DFT results

With r²SCAN, we obtain for Cr in Al at 600 K a solute-induced volume change ΔV per solute atom of -3.42 Å³.